A Ga atom (bonded to 5 O; 1.66 Å from the defect) at an O vacancy (charge +2; the missing O was bonded to 3 Ga; nearest metals Ga at 1.7 Å, Ga at 2.1 Å, Ga at 2.7 Å, Ga at 2.7 Å and In at 3.3 Å) in a-InGaZnO₄ cooled at a rate of 3 × 10¹² K/s was studied in DFT-r2SCAN (remark: such values missed their lab check; a learned potential made the glass; includes a lasting rearrangement of the glass), where its quadrupole coupling C_Q of ⁷¹Ga equals -10.7 MHz and its field-gradient asymmetry η equals 0.65.